First-principles data

crystal; symmetry; system; functional; remark; E_form [eV]
TeSe2; P43212; neutral Te-on-Se antisite, 24-atom cell, Se-rich; GGA-PBEsol; doubtful: it includes the strain energy of another functional's geometry; -0.39
InZrMgC; P-6m2; neutral Zr-site vacancy, 32-atom cell, from the pure elements; GGA-PBEsol; -; 5.65